First-principles data

With PBE0, we obtain for the Cd2V2O7 (110) surface (C2/m) (5.5 Å thick film) a calculated smallest valence-to-conduction band gap at the same k-point of 4.919 eV.